Task: estimate the a dielectric-dependent hybrid with spin–orbit coupling result for the β-Ga2O3/β-Ga1.75Al0.25O3 heterojunction (substrate: β-Ga1.75Al0.25O3(001)) (remark: this method failed a lab check: barrier for holes).
Answer: hole barrier from the first layer into the second 0.0134 eV

Q: What does HSE06 with spin–orbit coupling give for the Ga0.0625Al0.9375N/Ga0.5625Al0.4375N heterojunction (substrate: GaN(0001)) (remark: this method failed a lab check: barrier for holes)?
A: The hole barrier from the first layer into the second is -0.196 eV.